According to r²SCAN+rVV10, a TiC(100) contact to monolayer TiS$_{3}$ has an energy per unit area to separate the interface into unrelaxed slabs of 0.511 J/m2, an out-of-plane spacing between the 2D layer and the electrode of 3.088 angstrom, a work function Φ of the contact of 4.621 eV and a change in E$_{vac}$ after adding the 2D layer of 0.341 eV.

At the r²SCAN+rVV10 level, monolayer SnS2 on Sc(10-10) (remark: the sheet didn't stay whole) shows an energy per unit area to separate the interface into unrelaxed slabs of 11.578 J/m2, an out-of-plane spacing between the 2D layer and the electrode of -0.794 angstrom, a work function Φ of the contact of 3.633 eV and a change in E$_{vac}$ after adding the 2D layer of 1.393 eV.

At the r²SCAN+rVV10 level, a Zr(10$\bar{1}$0) contact to monolayer phosphorene (remark: the sheet didn't stay whole) shows an energy per unit area to separate the interface into unrelaxed slabs of 5.752 J/m2, an out-of-plane spacing between the 2D layer and the electrode of 1.457 angstrom, a work function Φ of the contact of 3.840 eV and a change in E$_{vac}$ after adding the 2D layer of 0.748 eV.

According to r²SCAN+rVV10, an Ag(111) contact to monolayer ZrS$_{3}$ has an energy per unit area to separate the interface into unrelaxed slabs of 0.681 J/m2, an out-of-plane spacing between the 2D layer and the electrode of 2.716 angstrom, a work function Φ of the contact of 4.399 eV and a change in E$_{vac}$ after adding the 2D layer of 0.304 eV.

At the r²SCAN+rVV10 level, a Cd(0001) contact to monolayer MoS$_{2}$ shows an energy per unit area to separate the interface into unrelaxed slabs of 0.506 J/m2, an out-of-plane spacing between the 2D layer and the electrode of 3.115 angstrom, a work function Φ of the contact of 3.849 eV and a change in E$_{vac}$ after adding the 2D layer of 0.621 eV.

According to r²SCAN+rVV10, monolayer arsenene on IrTe2 has an energy per unit area to separate the interface into unrelaxed slabs of 0.384 J/m2, an out-of-plane spacing between the 2D layer and the electrode of 3.092 angstrom, a work function Φ of the contact of 5.138 eV and a change in E$_{vac}$ after adding the 2D layer of -0.614 eV.

According to r²SCAN+rVV10, a Pb(100) contact to monolayer HfS$_{2}$ has an energy per unit area to separate the interface into unrelaxed slabs of 0.425 J/m2, an out-of-plane spacing between the 2D layer and the electrode of 3.094 angstrom, a work function Φ of the contact of 3.973 eV and a change in E$_{vac}$ after adding the 2D layer of 1.120 eV.

At the r²SCAN+rVV10 level, a PdTe$_{2}$ contact to monolayer MoSSe (Se side down) shows an energy per unit area to separate the interface into unrelaxed slabs of 0.290 J/m2, an out-of-plane spacing between the 2D layer and the electrode of 3.489 angstrom, a work function Φ of the contact of 4.800 eV and a change in E$_{vac}$ after adding the 2D layer of 0.660 eV.

According to r²SCAN+rVV10, a Cu(100) contact to monolayer HfS$_{2}$ has an energy per unit area to separate the interface into unrelaxed slabs of 1.060 J/m2, an out-of-plane spacing between the 2D layer and the electrode of 2.15 angstrom, a work function Φ of the contact of 4.663 eV and a change in E$_{vac}$ after adding the 2D layer of 0.399 eV.

At the r²SCAN+rVV10 level, a Ti(10$\bar{1}$1) contact to monolayer ZrNCl (remark: the sheet didn't stay whole) shows an energy per unit area to separate the interface into unrelaxed slabs of 1.483 J/m2, an out-of-plane spacing between the 2D layer and the electrode of 2.201 angstrom, a work function Φ of the contact of 4.217 eV and a change in E$_{vac}$ after adding the 2D layer of 0.157 eV.

At the r²SCAN+rVV10 level, monolayer PtTe2 on Al(111) shows an energy per unit area to separate the interface into unrelaxed slabs of 0.758 J/m2, an out-of-plane spacing between the 2D layer and the electrode of 2.686 angstrom, a work function Φ of the contact of 4.093 eV and a change in E$_{vac}$ after adding the 2D layer of 0.410 eV.

At the r²SCAN+rVV10 level, a CoSi$_{2}$(110) contact to monolayer Bi$_{2}$Se$_{3}$ (remark: the sheet didn't stay whole) shows an energy per unit area to separate the interface into unrelaxed slabs of 1.561 J/m2, an out-of-plane spacing between the 2D layer and the electrode of 2.263 angstrom, a work function Φ of the contact of 4.989 eV and a change in E$_{vac}$ after adding the 2D layer of 0.003 eV.

At the r²SCAN+rVV10 level, a Ru(11$\bar{2}$0) contact to monolayer PtS$_{2}$ (remark: the sheet didn't stay whole) shows an energy per unit area to separate the interface into unrelaxed slabs of 5.393 J/m2, an out-of-plane spacing between the 2D layer and the electrode of 1.37 angstrom, a work function Φ of the contact of 4.463 eV and a change in E$_{vac}$ after adding the 2D layer of 1.143 eV.

According to r²SCAN+rVV10, a ZrC(100) contact to monolayer arsenene has an energy per unit area to separate the interface into unrelaxed slabs of 0.565 J/m2, an out-of-plane spacing between the 2D layer and the electrode of 3.052 angstrom, a work function Φ of the contact of 4.036 eV and a change in E$_{vac}$ after adding the 2D layer of 0.184 eV.

According to r²SCAN+rVV10, a Co(0001) contact to monolayer PdS$_{2}$ (remark: the sheet didn't stay whole) has an energy per unit area to separate the interface into unrelaxed slabs of 2.185 J/m2, an out-of-plane spacing between the 2D layer and the electrode of 1.943 angstrom, a work function Φ of the contact of 5.116 eV and a change in E$_{vac}$ after adding the 2D layer of 0.171 eV.

At the r²SCAN+rVV10 level, monolayer α-In2Se3 (octahedral In down) on Ti(0001) (remark: the sheet didn't stay whole) shows an energy per unit area to separate the interface into unrelaxed slabs of 6.187 J/m2, an out-of-plane spacing between the 2D layer and the electrode of 1.863 angstrom, a work function Φ of the contact of 4.581 eV and a change in E$_{vac}$ after adding the 2D layer of 0.199 eV.

According to r²SCAN+rVV10, monolayer TiS3 on Td-WTe2 has an energy per unit area to separate the interface into unrelaxed slabs of 0.295 J/m2, an out-of-plane spacing between the 2D layer and the electrode of 3.351 angstrom, a work function Φ of the contact of 4.749 eV and a change in E$_{vac}$ after adding the 2D layer of 0.318 eV.

At the r²SCAN+rVV10 level, a Cu$_{3}$Au(111) contact to monolayer phosphorene shows an energy per unit area to separate the interface into unrelaxed slabs of 1.200 J/m2, an out-of-plane spacing between the 2D layer and the electrode of 2.338 angstrom, a work function Φ of the contact of 4.990 eV and a change in E$_{vac}$ after adding the 2D layer of -0.399 eV.

According to r²SCAN+rVV10, a Mg(10$\bar{1}$0) contact to monolayer MoSSe (Se side down) has an energy per unit area to separate the interface into unrelaxed slabs of 0.547 J/m2, an out-of-plane spacing between the 2D layer and the electrode of 2.65 angstrom, a work function Φ of the contact of 3.734 eV and a change in E$_{vac}$ after adding the 2D layer of 1.215 eV.

According to r²SCAN+rVV10, a Ni(100) contact to monolayer GaSe has an energy per unit area to separate the interface into unrelaxed slabs of 1.132 J/m2, an out-of-plane spacing between the 2D layer and the electrode of 2.165 angstrom, a work function Φ of the contact of 5.045 eV and a change in E$_{vac}$ after adding the 2D layer of -0.765 eV.

At the r²SCAN+rVV10 level, a Ta(110) contact to monolayer α-In$_{2}$Se$_{3}$ (tetrahedral In down) (remark: the sheet didn't stay whole) shows an energy per unit area to separate the interface into unrelaxed slabs of 5.527 J/m2, an out-of-plane spacing between the 2D layer and the electrode of 1.934 angstrom, a work function Φ of the contact of 4.972 eV and a change in E$_{vac}$ after adding the 2D layer of 0.506 eV.

At the r²SCAN+rVV10 level, monolayer Bi2Se3 on Cu(111) shows an energy per unit area to separate the interface into unrelaxed slabs of 1.063 J/m2, an out-of-plane spacing between the 2D layer and the electrode of 2.239 angstrom, a work function Φ of the contact of 4.970 eV and a change in E$_{vac}$ after adding the 2D layer of -0.338 eV.

According to r²SCAN+rVV10, a TaSe$_{2}$ contact to monolayer WSi$_{2}$N$_{4}$ has an energy per unit area to separate the interface into unrelaxed slabs of 0.308 J/m2, an out-of-plane spacing between the 2D layer and the electrode of 3.366 angstrom, a work function Φ of the contact of 5.611 eV and a change in E$_{vac}$ after adding the 2D layer of -0.437 eV.

At the r²SCAN+rVV10 level, monolayer GeSe on In(101) shows an energy per unit area to separate the interface into unrelaxed slabs of 0.544 J/m2, an out-of-plane spacing between the 2D layer and the electrode of 3.126 angstrom, a work function Φ of the contact of 3.932 eV and a change in E$_{vac}$ after adding the 2D layer of 0.208 eV.